Calculated properties

Formula  Space group  Functional  Result
La2MnO6Ti  #14  r2SCAN+U shifted to the HSE06 gap  n∞ 2.18; electronic dielectric constant 4.77; 589 nm refractive index 2.25; optical birefringence (λ → ∞) 0.026; double refraction for 589 nm light 0.027; Abbe number (νd) 21
C32H28Cu2N4O12  P-1  r2SCAN+rVV10 shifted to the HSE06 gap  n∞ 1.71; electronic dielectric constant 2.91; 589 nm refractive index 1.73; optical birefringence (λ → ∞) 0.179; double refraction for 589 nm light 0.197; Abbe number (νd) 35
AlBa2LiS4  #11  r2SCAN+rVV10 shifted to the HSE06 gap  n∞ 2.13; electronic dielectric constant 4.52; 589 nm refractive index 2.20; optical birefringence (λ → ∞) 0.034; double refraction for 589 nm light 0.036; Abbe number (νd) 22
Ga2AlN3  Imm2  r2SCAN shifted to the HSE06 gap  n∞ 2.15; electronic dielectric constant 4.64; 589 nm refractive index 2.21; optical birefringence (λ → ∞) 0.004; double refraction for 589 nm light 0.003; Abbe number (νd) 30
HfNa8Sb4  #227  r2SCAN+rVV10 shifted to the HSE06 gap  n∞ 2.62; electronic dielectric constant 6.89; 589 nm refractive index 3.30; E_onset (direct absorption, α = 1/μm) 2.21 eV; calculated offset of the absorption onset above the band gap 0.28 eV; E_onset (direct absorption, α = 10/μm) 2.39 eV
AuBaTe3Y  #11  r2SCAN+rVV10 shifted to the HSE06 gap  n∞ 2.92; electronic dielectric constant 8.50; 589 nm refractive index 3.36; optical birefringence (λ → ∞) 0.116; double refraction for 589 nm light 0.157; E_onset (direct absorption, α = 1/μm) 1.49 eV
C2EuMnO6  #148  r2SCAN+U shifted to the HSE06 gap  n∞ 1.74; electronic dielectric constant 3.02; 589 nm refractive index 1.78; optical birefringence (λ → ∞) 0.157; double refraction for 589 nm light 0.165; Abbe number (νd) 17
C18H20CuN6O10  #2  r2SCAN+rVV10 shifted to the HSE06 gap  n∞ 1.68; electronic dielectric constant 2.83; 589 nm refractive index 1.71; optical birefringence (λ → ∞) 0.289; double refraction for 589 nm light 0.320; Abbe number (νd) 29
K2NpO6  #12  r2SCAN shifted to the HSE06 gap  n∞ 1.73; electronic dielectric constant 3.00; 589 nm refractive index 1.79; optical birefringence (λ → ∞) 0.233; double refraction for 589 nm light 0.228; E_onset (direct absorption, α = 1/μm) 2.89 eV
CrInO6Sb  #102  r2SCAN+U shifted to the HSE06 gap  n∞ 2.26; electronic dielectric constant 5.09; 589 nm refractive index 2.55; optical birefringence (λ → ∞) 0.013; double refraction for 589 nm light 0.060; E_onset (direct absorption, α = 1/μm) 2.20 eV
Cl5HgNp  #2  r2SCAN+rVV10 shifted to the HSE06 gap  n∞ 1.94; electronic dielectric constant 3.76; 589 nm refractive index 2.01; optical birefringence (λ → ∞) 0.121; double refraction for 589 nm light 0.148; Abbe number (νd) 16
CeCl8RbZn2  #148  r2SCAN+U shifted to the HSE06 gap  n∞ 1.63; electronic dielectric constant 2.67; 589 nm refractive index 1.65; optical birefringence (λ → ∞) 0.013; double refraction for 589 nm light 0.014; Abbe number (νd) 58
Br2FTm  #71  r2SCAN+rVV10 shifted to the HSE06 gap  n∞ 1.78; electronic dielectric constant 3.17; 589 nm refractive index 1.81; optical birefringence (λ → ∞) 0.213; double refraction for 589 nm light 0.236; Abbe number (νd) 34
C5H3CuN5O2  C2/c  r2SCAN+rVV10 shifted to the HSE06 gap  n∞ 1.83; electronic dielectric constant 3.36; 589 nm refractive index 1.89; optical birefringence (λ → ∞) 0.402; double refraction for 589 nm light 0.467; Abbe number (νd) 15
HLi3O4Te  #11  r2SCAN+rVV10 shifted to the HSE06 gap  n∞ 1.75; electronic dielectric constant 3.08; 589 nm refractive index 1.79; optical birefringence (λ → ∞) 0.093; double refraction for 589 nm light 0.105; Abbe number (νd) 33
C17H18N2O3  #2  r2SCAN+rVV10 shifted to the HSE06 gap  n∞ 1.83; electronic dielectric constant 3.36; 589 nm refractive index 1.93; optical birefringence (λ → ∞) 0.474; double refraction for 589 nm light 0.625; Abbe number (νd) 9.8